Calculated properties

Within PBEsol with spin–orbit coupling + Landauer transport, interstitial O at the asymmetric 52.2° grain boundary (3 -4 0)/(2 -11 10) (Σ75) in fcc Ir (site ranked 120 of 132 from the most stable by a learned potential, 0.9 solute atoms per nm²) (remark: the same calculation in r2SCAN missed its lab check on pure metals' clean boundaries) is found to have a specific resistance added to the clean boundary's of 0.052 fΩ m², a specific resistance of 0.664 fΩ m², a mean electron reflection probability (incident from the (3 -4 0) grain) of 56.5 %, a mean electron reflection probability (incident from the (2 -11 10) grain) of 55.9 % and a Landauer conductance per area of 0.8471 ×10¹⁵ S/m².
Ti_Ni substitution at the Σ3 (111)[1-10] STGB in CsCl-type NiAl (areal solute density 3.52 atoms/nm²) was studied in LAK + Landauer transport (remark: the same calculation in r2SCAN missed its lab check on pure metals' clean boundaries; the solute changed the boundary's structure; may not be converged), where its specific resistance added to the clean boundary's equals 1.01 fΩ m², its specific resistance equals 1.73 fΩ m², its mean electron reflection probability equals 65.1 % and its Landauer conductance per area equals 0.3760 ×10¹⁵ S/m².
Within r²SCAN + Landauer transport, Ru at the [001] Σ17 (410) symmetric tilt GB in fcc Cu (substitutional solute on the Cu site, 3.79 atoms nm⁻²) (remark: this method missed its lab check on pure metals' clean boundaries; what a magnetic solute adds depends strongly on the functional; the functionals differ on the solute's moment; may not be converged) is found to have a specific resistance added to the clean boundary's of 0.314 fΩ m², a specific resistance of 0.443 fΩ m², a mean electron reflection probability of 33.4 % and a Landauer conductance per area of 0.7554 ×10¹⁵ S/m².
Mg at the Σ5 (310)[001] symmetric tilt boundary in body-centred cubic W (substitutional solute on the W site, 3.15 atoms nm⁻²) was studied in PBEsol + Landauer transport (remark: the same calculation in r2SCAN missed its lab check on pure metals' clean boundaries; may not be converged), where its specific resistance added to the clean boundary's equals 0.49 fΩ m², its specific resistance equals 1.51 fΩ m², its mean electron reflection probability equals 59.1 % and its Landauer conductance per area equals 0.3900 ×10¹⁵ S/m².
Within r²SCAN + Landauer transport, manganese at the Σ11 [1-10](113) symmetrical tilt grain boundary in body-centered cubic molybdenum (substitutional solute on the Mo site, 1.01 atoms nm⁻²) (remark: this method missed its lab check on pure metals' clean boundaries; what a magnetic solute adds depends strongly on the functional; the functionals differ on the solute's moment; may not be converged) is found to have a specific resistance added to the clean boundary's of 0.038 fΩ m², a specific resistance of 0.895 fΩ m², a mean electron reflection probability of 52.2 % and a Landauer conductance per area of 0.5829 ×10¹⁵ S/m².
Mo at the Σ9 (221)[1-10] symmetric tilt grain boundary in fcc Rh (substituting for Rh, 2.31 solute atoms per nm²) was studied in r²SCAN + Landauer transport (remark: this method missed its lab check on pure metals' clean boundaries; may not be converged), where its specific resistance added to the clean boundary's equals 0.099 fΩ m², its specific resistance equals 0.503 fΩ m², its mean electron reflection probability equals 53.1 % and its Landauer conductance per area equals 1.057 ×10¹⁵ S/m².
Within r²SCAN + Landauer transport, Si-decorated Σ5 (210)[001] symmetric tilt GB in face-centred cubic Al (substitutional solute on the Al site, 2.8 atoms nm⁻²) (remark: this method missed its lab check on pure metals' clean boundaries; may not be converged) is found to have a specific resistance added to the clean boundary's of -0.004 fΩ m², a specific resistance of 0.433 fΩ m², a mean electron reflection probability of 37.9 % and a Landauer conductance per area of 0.8766 ×10¹⁵ S/m².
Within PBEsol + Landauer transport, the Al_Si substitutional defect at the (101) twin boundary of MnP-type NiSi (areal solute density 1.98 atoms/nm²) (remark: the same calculation in r2SCAN missed its lab check on pure metals' clean boundaries; a lower structure may exist; may not be converged) is found to have a specific resistance added to the clean boundary's of 0.36 fΩ m², a specific resistance of 1.96 fΩ m², a mean electron reflection probability of 55.4 % and a Landauer conductance per area of 0.2819 ×10¹⁵ S/m².
Mg at the (21-31) twin boundary in hcp Ru (substituting for Ru, 3.21 solute atoms per nm²) was studied in LAK + Landauer transport (remark: the same calculation in r2SCAN missed its lab check on pure metals' clean boundaries; the solute changed the boundary's structure; may not be converged), where its specific resistance added to the clean boundary's equals 0.209 fΩ m², its specific resistance equals 0.988 fΩ m², its mean electron reflection probability equals 60.0 % and its Landauer conductance per area equals 0.6075 ×10¹⁵ S/m².
Within PBEsol + Landauer transport, Co replacing Sc at the Σ = 11 (113)[1-10] symmetrical tilt grain boundary in Cu3Au-type Al3Sc (areal solute density 1.81 atoms/nm²) (remark: the same calculation in r2SCAN missed its lab check on pure metals' clean boundaries; the functionals differ widely on the added resistance; what a magnetic solute adds depends strongly on the functional; the functionals differ on the solute's moment; may not be converged; its magnetic state is unsure) is found to have a specific resistance added to the clean boundary's of 0.1 fΩ m², a specific resistance of 1.81 fΩ m², a mean electron reflection probability of 51.1 % and a Landauer conductance per area of 0.2816 ×10¹⁵ S/m².
Within PBEsol + Landauer transport, Mg on Ti sites of the (113) twin boundary in the C54 polymorph of TiSi2 (1.4 solute atoms per square nanometre, a-axis shortest, c-axis longest) (remark: the same calculation in r2SCAN missed its lab check on pure metals' clean boundaries; may not be converged) is found to have a specific resistance added to the clean boundary's of 0.39 fΩ m², a specific resistance of 2.05 fΩ m², a mean electron reflection probability of 55.1 % and a Landauer conductance per area of 0.2693 ×10¹⁵ S/m².
the (211) twin boundary in θ-CuAl2 with Mg at the Cu site (areal solute density 1.36 atoms/nm²) was studied in LAK + Landauer transport (remark: the same calculation in r2SCAN missed its lab check on pure metals' clean boundaries; may include another fault beside the boundary; a lower, rearranged form isn't counted; may not be converged), where its specific resistance added to the clean boundary's equals 0.021 fΩ m², its specific resistance equals 0.969 fΩ m², its mean electron reflection probability equals 47.4 % and its Landauer conductance per area equals 0.4898 ×10¹⁵ S/m².